α-cristobalite SiO2(101) with 4.9 single silanols per nm², band of the Si-O stretch of OH bonded to Si (mixed with the bend of OH bonded to Si; motion of the slab's own bonds; 6 modes per cell) at the reacting site before the step O-H* + HfCp(NMe2)3 → O-Hf(C5H5)(NMe2)2* + HNMe2, 1.6 nm² cell
functional: rev-vdW-DF2
remark: not checked against measurements
IR band intensity per simulation cell (electric field along the surface normal): 410 km/mol